Simulation summary

- monoclinic VSbO5 (C2/c, monoclinic), neutral Sb-on-vanadium antisite, 28-atom cell: r2SCAN mean radial displacement of the defect's first coordination shell (positive outward) 0.151 angstrom, maximum host-atom displacement Δr_max 0.237 angstrom
- triclinic Zr2Sn3S3Se7 (P1, triclinic), neutral Se vacancy defect (site 4 of 7), 30-atom cell: r2SCAN+D3(BJ) mean radial displacement of the defect's first coordination shell (positive outward) 0.167 angstrom, maximum host-atom displacement Δr_max 0.417 angstrom
- MoMnNi14 (P4/mmm), neutral Mn-on-Ni antisite (site 5 of 5), 32-atom cell: r2SCAN mean radial displacement of the defect's first coordination shell (positive outward) 0.022 angstrom, maximum host-atom displacement Δr_max 0.057 angstrom
- Ti6WIr5 (Cmmm), neutral Ir vacancy (site 3 of 3), 36-atom cell: r2SCAN (remark: doubtful: the result may have an error that comes from the set-up or the analysis) mean radial displacement of the defect's first coordination shell (positive outward) -0.045 angstrom